Formula & Space group & Method & Result \\
\hline
tetragonal potassium cobalt neptunium oxide (K2CoNpO6) & I4/mmm & HSE06 hybrid DFT & theoretical Eg (direct) 2.24 eV; theoretical band gap including spin-orbit coupling 2.16 eV \\
monoclinic La5As4Se & C2/m & r2SCAN+rVV10 & density of states at the Fermi level 0.24 per eV per atom \\
tetragonal strontium iridium gallium silicide (Sr2Ir2GaSi) & P4mm & r2SCAN meta-GGA & unscreened free-carrier plasma energy ħω_p 3.19 eV; lowest of the three principal unscreened plasma energies 3.13 eV; lowest plasmon frequency 0.67 eV; above-plasmon transparency window width 0.00 eV; Q_LSP (−ε′/ε″) at 633 nm 0.04; absorptance averaged over the solar spectrum in the opaque limit 51 % \\
monoclinic cesium copper scandium selenide (CsCu2Sc3Se6) & C2/m & HSE06 hybrid DFT & theoretical bandgap 1.48 eV \\